DFT results

* bond scission of adsorbed CH3C(CH)OH that gives CH2C(CH)OH* and H* on ruthenium (10-15): rev-vdW-DF2 (remark: not checked against measurements) energy of reaction with all species adsorbed separately -0.28 eV
* H-terminated Si(001)-(2×1) except at the reaction site, reaction BCl3(g) → BCl2* + Cl* (dissociative adsorption) at the two atoms of one dimer (bare Si and bare Si), lateral cell area of 2.36 nm²: HSE06-D3(BJ)//r²SCAN+rVV10 (remark: not checked against measurements) energy of reaction, from isolated reactants to product -2.59 eV
* dried amorphous SiO2, with strained, exposed Si and 1.4 free OH per nm², reaction O-H* + PCl3 → O-PCl2* + HCl, 1.45 nm² cell: r²SCAN+rVV10 (remark: not checked against measurements; one patch of a glass that a learned potential made; the slab has a lower form) ΔE_rxn (separated reactants → adsorbed products) -0.63 eV, net reaction energy with reactants and products at infinite separation -0.42 eV, energy required to desorb the gaseous product 0.21 eV
* CCHCHCHC(ads) → CCHCHCC(ads) + H(ads) on IrAl(110) with mixed Al/Ir termination: optB88-vdW//rev-vdW-DF2 (remark: not checked against measurements) energy of reaction with all species adsorbed separately 0.66 eV
* bond scission of adsorbed CH3CCH that gives CH3C* and CH* on the Al-terminated (110) surface of Al3Ti: RPBE//rev-vdW-DF2 (remark: not checked against measurements) energy of reaction with all species adsorbed separately 0.36 eV
* reaction Ti(CH3CH(CH3)O)(NH2)* → Ti(CH3CH(CH3)OH)(NH)* on N/Ti-terminated TiN(100): optB88-vdW//rev-vdW-DF2 (remark: this method puts whole depositions too far uphill) energy of reaction with all species adsorbed separately 1.90 eV
* CH3NH_ads → CH2NH_ads + H_ads on silicon-terminated NbSi2(10-12): RPBE//rev-vdW-DF2 (remark: not checked against measurements) energy of reaction with all species adsorbed separately 0.64 eV
* decomposition of surface-bound NCCN to 2 surface-bound CN fragments on the Mo(110) facet: RPBE//rev-vdW-DF2 (remark: not checked against measurements) energy of reaction with all species adsorbed separately -1.10 eV
* the reaction BHOCH(CH2N(CH3)2)(CH3)* → dmap* + BH* on Ni(111), dmap: 1-dimethylamino-2-propoxide: r²SCAN+rVV10//rev-vdW-DF2 (remark: not checked against measurements) energy of reaction with all species adsorbed separately 0.34 eV
* Mo(NH2)F* → Mo(NH)F* + H* on the Mo/N-terminated β-Mo2N(001) surface: optB88-vdW//rev-vdW-DF2 (remark: this method puts whole depositions too far uphill) energy of reaction with all species adsorbed separately -0.11 eV
* dissociation of SiI2OC(CH3)(CHC(CH3)(O))* into SiIOC(CH3)(CHC(CH3)(O))* and I* on Si-terminated RhSi(011) (MnP structure, b < a < c setting): r²SCAN+rVV10//rev-vdW-DF2 (remark: not checked against measurements) energy of reaction with all species adsorbed separately -0.47 eV
* CH3CH(ads) → CH2CH(ads) + H(ads) on NiAl(110) with mixed Al/Ni termination: RPBE//rev-vdW-DF2 (remark: not checked against measurements) energy of reaction with all species adsorbed separately 0.11 eV
* vitreous HfAl2O5, reaction Hf-O + H2O → Hf-OH + H-O of one molecule with one Hf-O bond, one representative scissile bond (2.23 Å), attacked Hf centre bound to 5 O, leaving-group O bound to 1 Al and 2 Hf at 100° and 140° to the scissile bond: r²SCAN+rVV10 (remark: this method missed its lab check on reaction energies; a learned potential made the glass; other bonds change too; the search is unsure in glasses with a metal; the molecule falls apart with no barrier) ΔE_rxn (vs. free molecule + empty glass, negative = favourable) 0.16 eV
* SiHCl3(a) → SiHCl2(a) + Cl(a) on the (110) face of CsCl-prototype RuSi terminated by both Ru and Si: r²SCAN+rVV10//rev-vdW-DF2 (remark: not checked against measurements) energy of reaction with all species adsorbed separately -1.02 eV
* loss of a C atom from CHCC* to the Ir(211) surface, leaving CHC* + C*: optB88-vdW//rev-vdW-DF2 (remark: not checked against measurements) energy of reaction with all species adsorbed separately -0.66 eV
* reaction NiCp2* → Ni(cyclo[CCHCHCHCH])(Cp)* + H* on Si-terminated NiSi2(111): r²SCAN+rVV10//rev-vdW-DF2 (remark: this method puts whole depositions too far uphill) energy of reaction with all species adsorbed separately -1.10 eV